Computed values

formula; symmetry; case; method; remark; result; experiment
hcp Ti; -; +3.6% shear deformation between [0001] and [1-100]; GFN1-xTB (tight binding); -; lowest ω_opt(Γ) (< 0 if imaginary) 150.1 cm⁻¹; -
EuHo2O4; Pnma; -; PBE+U; -; average volume per atom 15 Å^3/atom; -
PbO; -; sheet, uniaxially strained in-plane by +6%, normal to a shortest lattice vector, remaining dimensions unchanged; DFT-r2SCAN; -; E_vac − E_CBM 2.0 eV; -
alpha-cristobalite GeO2; P41212; +1.2% biaxial strain in the (001) plane; DFT-PBEsol; -; theoretical band gap 3.4 eV; unstrained GeO2 (rutile, P42/mnm): optical gap 5.35 eV (direct-allowed transition)
PbNb2O6; R3; -; DFT-r2SCAN; doubtful: it includes the strain energy of another functional's geometry; formation enthalpy -2.6 eV per atom; -
TaNbO₅; P2₁/m, No. 11; -; DFT-PBE; -; average volume per atom 14 Å^3/atom; -
Fe₄CoNi; Pm, No. 6; -; PET-OMat-S (machine-learned potential); -; lowest ω_opt(Γ) (< 0 if imaginary) 106.0 cm⁻¹; -
ordered Ge₀.₅Si₀.₅O₂; Pmn2₁, No. 31; ε_biax = +1.6% in the (001) plane; DFT-PBEsol; -; effective mass of electrons 0.35 m0; -